First-principles data

Crystal; Symmetry; System; Method; Remark; Base-10 logarithm of the permeability in atoms per meter per second at 100 °C; Base-10 logarithm of the permeability in atoms per meter per second at 400 °C; Base-10 logarithm of the permeability in atoms per meter per second at 800 °C
Pd2Si; P-62m; O migration by the interstitial mechanism, in the fastest direction, along [001], under 1 bar each of H2O and H2, as if the solution stayed dilute and no compound formed; PBEsol + harmonic transition-state theory on rescaled r²SCAN geometries and vibrations; "not checked against measurements; one saddle of the network is mostly a move of host atoms, with an assumed prefactor; reaching this path from the most stable site may cost more"; -24.3; -4.3; 5.2
rhodium; #225; interstitial bromine (Br_i) diffusion, p(HBr) = p(H2) = 1 bar, assuming a dilute solution and no compound formation; RPBE + harmonic transition-state theory on rescaled r²SCAN geometries and vibrations; "not checked against measurements; the small cell strains the interstitial, raising its energy; the small cell strains the saddle, raising its energy"; -98.3; -46.8; -22.8
molybdenum; #229; interstitial helium (He_i) diffusion, p(He) = 1 bar, dilute-solution approximation, compound formation neglected; PBEsol + harmonic transition-state theory on rescaled r²SCAN geometries and vibrations; "not checked against measurements; rough, as the barrier is comparable to kT"; -55.3; -23.4; -8.6
ruthenium aluminide; #221; interstitial sulfur (S_i) diffusion, p(H2S) = p(H2) = 1 bar, assuming a dilute solution and no compound formation; RPBE + harmonic transition-state theory on rescaled r²SCAN geometries and vibrations; not checked against measurements; -36.9; -11.4; 0.5
iridium; #225; interstitial helium (He_i) diffusion, p(He) = 1 bar, dilute-solution approximation, compound formation neglected; RPBE + harmonic transition-state theory on rescaled r²SCAN geometries and vibrations; not checked against measurements; -75.6; -34.6; -15.7
titanium trialuminide; #139; interstitial nitrogen (N_i) diffusion, along the fastest axis, parallel to the (001) plane, NH3 and H2 partial pressures of 1 bar each, dilute-solution approximation, compound formation neglected; RPBE + harmonic transition-state theory on rescaled r²SCAN geometries and vibrations; "not checked against measurements; beyond the dilute limit, so only a formal value"; 4.6; 13.1; 17.3
trinickel aluminide; #221; interstitial boron (B_i) diffusion, p(B2H6) = p(H2) = 1 bar, assuming a dilute solution and no compound formation; PBEsol + harmonic transition-state theory on rescaled r²SCAN geometries and vibrations; "not checked against measurements; run without spin, though r2SCAN would give the crystal moments; beyond the dilute limit, so only a formal value"; 8.4; 17.1; 21.3
Mo3Al; #223; interstitial chlorine (Cl_i) diffusion, exposed to Cl2 at 1 bar, extrapolated from infinite dilution, ignoring compound formation; PBEsol + harmonic transition-state theory on rescaled r²SCAN geometries and vibrations; not checked against measurements; -68.7; -30.3; -12.4